Computed values

SnTaGe2 [P3m1, no. 156]
functional: hybrid DFT (HSE06)
enthalpy of formation: 0.3 eV per atom

Ga4Se3S5 [P1, no. 1]
functional: DFT (PBEsol)
lowest Γ-point phonon frequency excluding acoustic modes (imaginary reported as negative): 51.03 1/cm